Calculated properties

Crystal  Space group  Functional  Remark  Result
Cd8Mg15Bi2Se23  P1  HSEsol  -  magnetic moment per atom 0.00 Bohr magnetons per atom
LaOBr  P4/nmm  r2SCAN+U ΔSCF, scaled to measurement  -  est. first 4f-to-5d transition energy of Ce(III) in absorption 3.52 eV
SnSrSe2  P21/c  HSE06  -  calculated smallest direct gap 1.47 eV; calculated band gap including spin-orbit coupling 1.38 eV
Nb4LaKO12  Pmc21  r²SCAN  -  ρ 5.15 g cm⁻³; energy above the lowest-energy combination of other phases 3 meV per atom; cohesive energy per atom 6.64 eV per atom
Ru6Tl4O19  R3  r²SCAN  -  mean atomic volume 13.4 Å3/atom
(0 0 1) Cu7V10Mg surface  Amm2  RPBE  on the MgCu side of (001), C next to Cu, O to Cu and Mg  dissociative chemisorption energy of CO2 with fragments on neighbouring sites at the RPBE level -0.26 eV
Ba3W2O9  R-3c  HSE06  -  calculated bandgap 5.02 eV
Al2InZr  I4/mmm  r²SCAN  -  G 75 GPa; Young's modulus 180 GPa